First-principles data

Task: estimate the PBEsol result for randomly placed W atoms on Al sites in Al [Fm-3m] (5.8 per 100 lattice sites).
Answer: shortest distance from W to the nearest W 2.72 Å, shortest distance from W to the nearest Al 2.69 Å and shortest distance from Al to the nearest Al 2.64 Å